Simulation summary

the reaction WO2Cl2(g) + 3/11 chd(g) → W(s) + 3/11 CO2(g) + 15/11 CO(g) + 2 HCl(g) + 1/11 H2O(g) (chd: 1,3-cyclohexadiene) was studied in RPBE//rev-vdW-DF2 (remark: this method missed its lab check, putting depositions too far uphill), where its ΔE_el for the reaction equals 3.27 eV, its Δ_rG at 200 °C, p_i = 1 bar for every gas equals 1.40 eV, its Δ_rG at 300 °C, p_i = 1 bar for every gas equals 1.06 eV and its Δ_rG at 400 °C, p_i = 1 bar for every gas equals 0.72 eV.